Within r²SCAN ΔSCF on r²SCAN+rVV10 geometries, a surface Hf atom (bonded to 6 O, and to F of the adsorbate; 1.4 Å below the adsorbate-free surface's top heavy atom) beside intact adsorbed hexafluoroacetylacetone (enol) on amorphous HfO2 with 6.7 OH per nm² (coverage 0.84 per nm²) (remark: its lab check passed, but had no case like this; one small patch, and a learned potential made the glass; at best metastable, as a reacted form is lower; a bond of the surface opens; less sure for a transition metal in a compound) is found to have a Hf 4f7/2 binding energy shift relative to the substrate peak of 0.91 eV, a Hf 4f7/2 initial-state shift vs. the substrate line of 0.57 eV and a final-state component of the Hf 4f7/2 CLS (referenced to the substrate line) of 0.34 eV.